Calculated properties

SnSi2Ge3 [P3m1], (11-20) surface, 8.1 Å film, hydrogen-capped | DFT (PBE) | calculated smallest direct gap: 1.268 eV
wurtzite AlAs (10-10) surface [P6_3mc], d_slab = 6.9 Å | hybrid DFT (HSE06) | calculated smallest direct gap: 2.492 eV; vs expt.: bulk AlAs (cubic, F-43m): smallest direct gap = 2.95 eV
ReCsN2F2 (001) surface [C2/c], d_slab = 12.2 Å | PBE0@PBE | calculated smallest direct gap: 3.204 eV
GeSiO4 [P-42_1m] | HSE06@PBE | calculated smallest direct gap: 4.815 eV